tetragonal Hg2SnSiP4 (I-4, no. 82)
functional: PBEsol
remark: without LO-TO splitting
top zone-centre optical mode: 447 1/cm

tetragonal carbon ditelluride (P4_2/mnm, no. 136)
functional: LDA
remark: without LO-TO splitting
top zone-centre optical mode: 1100 1/cm

tetragonal In2WO6 (I-42m, no. 121)
functional: LDA
remark: without LO-TO splitting
top zone-centre optical mode: 1010 1/cm

triclinic InPS2Se2 (P1, no. 1)
functional: PET-OMat-S (machine-learned potential)
remark: without LO-TO splitting
top zone-centre optical mode: 507 1/cm

cubic CrFe2Al (F-43m, no. 216)
functional: PBEsol
remark: doubtful; without LO-TO splitting
top zone-centre optical mode: 390 1/cm

rhombohedral CsNaInBi (R3m, no. 160)
functional: PET-OMat-S (machine-learned potential)
remark: without LO-TO splitting
top zone-centre optical mode: 184 1/cm

tetragonal MgLi2SiS4 (I-42m, no. 121)
functional: PBEsol
remark: without LO-TO splitting
top zone-centre optical mode: 526 1/cm

monoclinic C5H8F4N2O (C2/c, no. 15), under 2 GPa pressure
functional: rVV10
remark: without LO-TO splitting
top zone-centre optical mode: 3066 1/cm